Simulation summary

aluminum antimonide, As_Al center, neutral / DFT-HSE06 (remark: from a small supercell, whose images affect the defect strongly) / d(As–Sb) for the 4 closest Sb atoms: 2.77 Å / As–Sb stretching force constant for the 4 nearest Sb neighbors: 3.8 eV/Å²